At the rev-vdW-DF2 level, SiF(CH3)2 adsorbed on Ru(0001) shows a shortest Si-Ru distance (adsorbate Si, surface Ru) of 2.40 angstrom, a shortest F-Ru distance (adsorbate F, surface Ru) of 2.39 angstrom, a longest C-Si bond length in the adsorbate of 1.91 angstrom and an intra-adsorbate Si–F bond length of 1.70 angstrom.